Simulation summary

DFT (PBEsol) predicts that TlNa4Cl5 (thallium sodium chloride) (space group Immm) has a volume of 24.3 Å3/atom.

DFT-LDA gives PbCdTe2 (lead cadmium telluride) (space group P3m1) an average electron effective mass of 0.29 m0.